First-principles data

- thallium ejected from its lattice site in GaAs under an applied strain of −1.7%: PBEsol with the dimer method barrier against return 0.184 eV
- indium ejected from its lattice site in InAs under an applied strain of −2.3%: PBEsol with the dimer method barrier against return 0.536 eV
- In knocked out of AlAs at +2.4% strain: PBEsol with the dimer method barrier against return 0.215 eV